Formula, Symmetry, System, Method, Result
cesium strontium tantalum oxide CsSrTaO4, No. 129, -, "a learned potential, harmonic, on a structure that the potential relaxed and DFT didn't", "lowest optical phonon at Γ (negative if imaginary) by a learned potential 16 cm⁻¹; highest phonon at Γ without the LO shift by a learned potential 892 cm⁻¹; lowest phonon among the waves that double the cell (negative if imaginary) by a learned potential 19 cm⁻¹; most imaginary phonon (negative, or 0 if there is none) by a learned potential 0 cm⁻¹; top of the phonon spectrum by a learned potential 892 cm⁻¹; mean phonon frequency by a learned potential 286 cm⁻¹"
MgRh3B, Pm-3m, -, "PET-MAD, harmonic (on a structure that the potential relaxed and DFT didn't)", "lowest optical phonon at Γ (negative if imaginary) by a learned potential 108 cm⁻¹; highest phonon at Γ without the LO shift by a learned potential 574 cm⁻¹; lowest phonon among the waves that double the cell (negative if imaginary) by a learned potential 57 cm⁻¹; most imaginary phonon (negative, or 0 if there is none) by a learned potential 0 cm⁻¹; top of the phonon spectrum by a learned potential 668 cm⁻¹; mean phonon frequency by a learned potential 240 cm⁻¹"
Nd(OH)3·2H2O, Pnma, -, "a learned potential, harmonic, on a structure that the potential relaxed and DFT didn't", "lowest optical phonon at Γ (negative if imaginary) by a learned potential 6 cm⁻¹; highest phonon at Γ without the LO shift by a learned potential 3810 cm⁻¹; lowest phonon among the waves that double the cell (negative if imaginary) by a learned potential 4 cm⁻¹; most imaginary phonon (negative, or 0 if there is none) by a learned potential 0 cm⁻¹; top of the phonon spectrum by a learned potential 3810 cm⁻¹; mean phonon frequency by a learned potential 1050 cm⁻¹"
sodium barium orthovanadate (NaBaVO4), No. 143, -, "a learned potential, harmonic, on a structure that the potential relaxed and DFT didn't", "lowest optical phonon at Γ (negative if imaginary) by a learned potential -10 cm⁻¹; highest phonon at Γ without the LO shift by a learned potential 919 cm⁻¹; lowest phonon among the waves that double the cell (negative if imaginary) by a learned potential -35 cm⁻¹; most imaginary phonon (negative, or 0 if there is none) by a learned potential -35 cm⁻¹; top of the phonon spectrum by a learned potential 976 cm⁻¹"
barium bismuth fluoride Ba2BiF, No. 63, -, "PET-MAD, harmonic (on a structure that the potential relaxed and DFT didn't)", "lowest optical phonon at Γ (negative if imaginary) by a learned potential 40 cm⁻¹; highest phonon at Γ without the LO shift by a learned potential 254 cm⁻¹; lowest phonon among the waves that double the cell (negative if imaginary) by a learned potential 21 cm⁻¹; most imaginary phonon (negative, or 0 if there is none) by a learned potential 0 cm⁻¹; top of the phonon spectrum by a learned potential 277 cm⁻¹; mean phonon frequency by a learned potential 112 cm⁻¹"
Zr-Hg-Zn compound ZrHgZn, No. 194, -, "PET-MAD, harmonic, on a structure that the potential relaxed and DFT didn't", "lowest optical phonon at Γ (negative if imaginary) by a learned potential -33 cm⁻¹; highest phonon at Γ without the LO shift by a learned potential 199 cm⁻¹; lowest phonon among the waves that double the cell (negative if imaginary) by a learned potential 16 cm⁻¹; most imaginary phonon (negative, or 0 if there is none) by a learned potential -33 cm⁻¹; top of the phonon spectrum by a learned potential 218 cm⁻¹"
strontium silver tin selenide SrAg2SnSe4, No. 23, element: Sr, "a learned potential, harmonic, on a structure that the potential relaxed and DFT didn't", "lowest optical phonon at Γ (negative if imaginary) by a learned potential 35 cm⁻¹; highest phonon at Γ without the LO shift by a learned potential 248 cm⁻¹; lowest phonon among the waves that double the cell (negative if imaginary) by a learned potential 25 cm⁻¹; most imaginary phonon (negative, or 0 if there is none) by a learned potential 0 cm⁻¹; top of the phonon spectrum by a learned potential 260 cm⁻¹; mean phonon frequency by a learned potential 115 cm⁻¹"
NaMgF3, Im-3, -, "a learned potential, harmonic, on a structure that the potential relaxed and DFT didn't", "lowest optical phonon at Γ (negative if imaginary) by a learned potential -35 cm⁻¹; highest phonon at Γ without the LO shift by a learned potential 512 cm⁻¹; lowest phonon among the waves that double the cell (negative if imaginary) by a learned potential -49 cm⁻¹; most imaginary phonon (negative, or 0 if there is none) by a learned potential -49 cm⁻¹; top of the phonon spectrum by a learned potential 613 cm⁻¹"
HfSr2GeO6, No. 225, -, "PET-MAD, harmonic (on a structure that the potential relaxed and DFT didn't)", "lowest optical phonon at Γ (negative if imaginary) by a learned potential -75 cm⁻¹; highest phonon at Γ without the LO shift by a learned potential 854 cm⁻¹; lowest phonon among the waves that double the cell (negative if imaginary) by a learned potential -28 cm⁻¹; most imaginary phonon (negative, or 0 if there is none) by a learned potential -75 cm⁻¹; top of the phonon spectrum by a learned potential 859 cm⁻¹"
lanthanum platinum hydride LaPtH5, No. 4, -, "PET-OMat, harmonic, on a structure that the potential relaxed and DFT didn't", "lowest optical phonon at Γ (negative if imaginary) by a learned potential 59 cm⁻¹; highest phonon at Γ without the LO shift by a learned potential 2095 cm⁻¹; lowest phonon among the waves that double the cell (negative if imaginary) by a learned potential 9 cm⁻¹; most imaginary phonon (negative, or 0 if there is none) by a learned potential 0 cm⁻¹; top of the phonon spectrum by a learned potential 2103 cm⁻¹; mean phonon frequency by a learned potential 751 cm⁻¹"
EuO2H2I, No. 11, -, "PET-OMat, harmonic (on a structure that the potential relaxed and DFT didn't)", "lowest optical phonon at Γ (negative if imaginary) by a learned potential 40 cm⁻¹; highest phonon at Γ without the LO shift by a learned potential 3579 cm⁻¹; lowest phonon among the waves that double the cell (negative if imaginary) by a learned potential -105 cm⁻¹; most imaginary phonon (negative, or 0 if there is none) by a learned potential -105 cm⁻¹; top of the phonon spectrum by a learned potential 3581 cm⁻¹"
K4SeS2, R-3m, -, "a learned potential, harmonic, on a structure that the potential relaxed and DFT didn't", "lowest optical phonon at Γ (negative if imaginary) by a learned potential 11 cm⁻¹; highest phonon at Γ without the LO shift by a learned potential 248 cm⁻¹; lowest phonon among the waves that double the cell (negative if imaginary) by a learned potential -71 cm⁻¹; most imaginary phonon (negative, or 0 if there is none) by a learned potential -71 cm⁻¹; top of the phonon spectrum by a learned potential 263 cm⁻¹"
BaSrSnO4, Cmcm, -, "a learned potential, harmonic, on a structure that the potential relaxed and DFT didn't", "lowest optical phonon at Γ (negative if imaginary) by a learned potential -40 cm⁻¹; highest phonon at Γ without the LO shift by a learned potential 785 cm⁻¹; lowest phonon among the waves that double the cell (negative if imaginary) by a learned potential -63 cm⁻¹; most imaginary phonon (negative, or 0 if there is none) by a learned potential -63 cm⁻¹; top of the phonon spectrum by a learned potential 786 cm⁻¹"
Cs3Al2Cr4F21, C2221, -, "a learned potential, harmonic, on a structure that the potential relaxed and DFT didn't", "lowest optical phonon at Γ (negative if imaginary) by a learned potential 37 cm⁻¹; highest phonon at Γ without the LO shift by a learned potential 692 cm⁻¹; lowest phonon among the waves that double the cell (negative if imaginary) by a learned potential -51 cm⁻¹; most imaginary phonon (negative, or 0 if there is none) by a learned potential -51 cm⁻¹; top of the phonon spectrum by a learned potential 714 cm⁻¹"
Al2K2As2O7, No. 164, -, "a learned potential, harmonic, on a structure that the potential relaxed and DFT didn't", "lowest optical phonon at Γ (negative if imaginary) by a learned potential 56 cm⁻¹; highest phonon at Γ without the LO shift by a learned potential 1073 cm⁻¹; lowest phonon among the waves that double the cell (negative if imaginary) by a learned potential 34 cm⁻¹; most imaginary phonon (negative, or 0 if there is none) by a learned potential 0 cm⁻¹; top of the phonon spectrum by a learned potential 1100 cm⁻¹; mean phonon frequency by a learned potential 384 cm⁻¹"
KCd4P3, Cmcm, -, "PET-MAD, harmonic (on a structure that the potential relaxed and DFT didn't)", "lowest optical phonon at Γ (negative if imaginary) by a learned potential 33 cm⁻¹; highest phonon at Γ without the LO shift by a learned potential 277 cm⁻¹; lowest phonon among the waves that double the cell (negative if imaginary) by a learned potential 12 cm⁻¹; most imaginary phonon (negative, or 0 if there is none) by a learned potential 0 cm⁻¹; top of the phonon spectrum by a learned potential 287 cm⁻¹; mean phonon frequency by a learned potential 137 cm⁻¹"